Calculated properties

1. K2Tl3FeO4 (space group Ibam): PBE+U net magnetization 0.00 μB per atom
2. trigonal CuZn2O3 (space group P3m1, trigonal), P3m1-ordered, unlike-pair fraction 17%: DFT-PBE net magnetization 0.11 μB per atom
3. D03 Fe3Ni, external pressure of 3 GPa: DFT (LDA) net magnetization 2.08 μB per atom
4. orthorhombic CdCoF4 (space group Cmmm, orthorhombic), +4.5% shear, axes [001] and [100]: DFT-PBE net magnetization 0.50 μB per atom
5. tetragonal Sr2MnCoO6 (space group P4/mmm, tetragonal), -0.5% (110) biaxial strain: DFT-PBE net magnetization 0.54 μB per atom
6. Sr3CoTaO7 (space group Aea2): DFT (r2SCAN) net magnetization 0.00 μB per atom
7. tetragonal Ba2Mn2OSe2F2 (space group I4/mmm, tetragonal), moments aligned ferromagnetically: LDA+U net magnetization 1.11 μB per atom
8. CrNbC2 (space group P4/mmm): DFT-PBEsol net magnetization 0.42 μB per atom